Simulation summary

crystal, symmetry, method, net magnetic moment [μB/atom]
V₅B₁₂, P6/mmm, r2SCAN, 0.00
ReRuAlSi₂, Cmcm, r2SCAN, 0.00
alpha-distrontium divanadate, -, r2SCAN, 0.00
Sc₃SiB₆, Cmcm, r2SCAN, 0.00